We ran r²SCAN on an O atom (bonded to 1 In and 2 Ga; 3.66 Å from the defect) at interstitial H (charge -1; as H on metal; nearest metals Ga at 1.6 Å, Ga at 1.8 Å, Zn at 2.8 Å, Ga at 3.1 Å and In at 3.2 Å) in amorphous In-Ga-Zn oxide (In:Ga:Zn = 1:4:1) (remark: not checked against measurements; a learned potential made the glass; usually not the lowest form at this charge; without the cell's charged background, about 0.2 eV higher per unit of positive charge; with the core hole its sign may differ) and found that its initial-state O 1s core-level shift (CLS) from the mean O binding energy in the defect-free film is -0.08 eV and its change in the atom's initial-state O 1s binding energy on introducing the defect is -0.02 eV. When an O atom (bonded to 1 In, 1 Ga and 1 Zn; to 2 In, 1 Ga and 1 Zn without the defect; 2.87 Å from the defect) at an O vacancy holding one H (charge +1; as H on metal; the missing O was bonded to 2 In and 2 Zn; nearest metals In at 1.8 Å, In at 2.1 Å, Zn at 2.4 Å, Zn at 2.7 Å and Zn at 2.9 Å) in amorphous In-Ga-Zn oxide (In:Ga:Zn = 5:1:6) is calculated with r²SCAN (remark: not checked against measurements; a learned potential made the glass; includes a lasting rearrangement of the glass; without the cell's charged background, about 0.2 eV higher per unit of positive charge; with the core hole its sign may differ), the initial-state O 1s core-level shift (CLS) from the mean O binding energy in the defect-free film is -0.07 eV and the change in the atom's initial-state O 1s binding energy on introducing the defect is -0.19 eV. We ran r²SCAN on an O atom (bonded to 1 Ga and 2 Zn; 3.37 Å from the defect) at an O vacancy holding one H (charge +1; as H on metal; the missing O was bonded to 2 Ga and 1 Zn; nearest metals Ga at 1.8 Å, Zn at 2.0 Å, Ga at 2.8 Å, Ga at 3.5 Å and Ga at 3.6 Å) in amorphous Ga-Zn oxide (Ga:Zn = 1:1) (remark: not checked against measurements; a learned potential made the glass; without the cell's charged background, about 0.2 eV higher per unit of positive charge; with the core hole its sign may differ) and found that its initial-state O 1s core-level shift (CLS) from the mean O binding energy in the defect-free film is 0.00 eV and its change in the atom's initial-state O 1s binding energy on introducing the defect is 0.06 eV. When an O atom (bonded to 1 In and 2 Ga; 3.98 Å from the defect) at interstitial H (charge -1; as H on metal; nearest metals In at 1.7 Å, Ga at 2.4 Å, Ga at 2.9 Å, In at 2.9 Å and In at 3.2 Å) in amorphous In-Ga-Zn oxide (In:Ga:Zn = 3:1:1) is calculated with r²SCAN (remark: not checked against measurements; a learned potential made the glass; usually not the lowest form at this charge; without the cell's charged background, about 0.2 eV higher per unit of positive charge; with the core hole its sign may differ), the initial-state O 1s core-level shift (CLS) from the mean O binding energy in the defect-free film is 0.04 eV and the change in the atom's initial-state O 1s binding energy on introducing the defect is 0.19 eV.